| Compound | Space group | System | Theory | Remark | Cell volume per atom [Å³ per atom] |
|---|---|---|---|---|---|
| Mg2ZrPbO6 | R3 | +2% biaxial strain in the (0001) plane | SCAN | - | 12.0 |
| Ti2NbS3Te3 | P3m1 | - | r2SCAN+D3(BJ) | - | 22.7 |
| cubic HfPdCuIn | F-43m | - | MS-PBEl | - | 16.7 |
| orthorhombic Fe2Au5Si | Pbam | - | r²SCAN | not the ground state | 16.1 |